Calculated properties

crystal  symmetry  system  theory  remark  result
RuRhAgAl  F-43m  (110) facet, thickness t = 8.7 Å  PBE  -  mean nearest-neighbor separation 2.597 angstrom; z$_{max}$ − z$_{min}$ of the slab's atomic positions 8.111 angstrom; minimum distance between any two atoms 2.520 angstrom
HfTaZr$_6$Si$_8$  Pm  -  LDA  -  N(E) within ~0.4 eV of E$_F$ 0.324 states/eV per atom; HfZr$_3$Si$_4$–TaZr$_3$Si$_4$ mixing energy (Pm endmembers as reference) -1.121 meV per atom
cubic niobium(IV) carbide  -  (001) facet, thickness t = 4.4 Å  PBEsol  -  N(E) within ~0.2 eV of E$_F$ 0.364 states/eV per atom
ZB indium(III) phosphide  -  neutral P vacancy (V$_\text{P}$), 32-atom cell, P-rich growth conditions  PBEsol+D3(BJ)  doubtful: it includes the strain energy of another functional's geometry  energy of formation 2.57 eV
TiHf$_3$C$_3$N  R3m  neutral Hf vacancy (V$_\text{Hf}$) (site 1 of 3), 32-atom simulation cell  PBE  -  average outward breathing displacement of the defect's nearest neighbours 0.073 angstrom; largest displacement of a host atom 0.081 angstrom
In5GaAs6  Pm  Se substituting for As (site 4 of 6), 8.33% Se  PW91  -  computed HOMO-LUMO gap 0.000 eV
Ta$_2$WMo$_2$  Fmmm  (010) facet, thickness t = 6.9 Å  r2SCAN  -  mean nearest-neighbor separation 2.721 angstrom; z$_{max}$ − z$_{min}$ of the slab's atomic positions 4.661 angstrom; minimum distance between any two atoms 2.677 angstrom
In$_4$AlGa$_3$S$_3$Se$_5$  Pm  -  PBE+D3(BJ)  -  CBM effective mass 0.13 m0
SrPd$_2$As$_2$  I4/mmm  (100) facet, thickness t = 6.7 Å  PBE  -  γ$_{surf}$ 0.75 J/m^2
ordered PtSe$_{0.5}$Te$_{1.5}$  Cm  (010) facet, thickness t = 8.0 Å  PBE  doubtful: it includes the strain energy of another functional's geometry  γ$_{surf}$ 0.72 J/m^2
Zr$_2$VZn$_3$  R-3m  -  PBE  -  net magnetic moment μ 0.10 μB/atom
HfWN2  P-6m2  (11-20) surface, 8.8 Å film  PBE  -  mean nearest-neighbor separation 2.130 angstrom; z$_{max}$ − z$_{min}$ of the slab's atomic positions 7.553 angstrom; minimum distance between any two atoms 2.018 angstrom